First-principles data

monoclinic LaSBr(1 0 0) surface (#14) by the study of adsorption in HSE06 (starting from r2SCAN's structures) -> energy of adsorption of CO from the Heyd–Scuseria–Ernzerhof (HSE06) functional -0.31 eV
orthorhombic TlBiO2(NO3)2 (#24) by HSE06 -> theoretical Eg^dir 2.75 eV
HO–Si(NH)–CH2–Si–OCH3 dimer under +1.5% strain by Quantum ESPRESSO (PBE, equivalent core) -> N 1s XPS peak shift -1.32 eV, ΔEB(Si 2p) of the right atom 1.14 eV
Si: silicon with 1 C and 1 Si added, in charge state +2, structure a48461 by r2SCAN -> energy difference ΔE with respect to the starting configuration -0.82 eV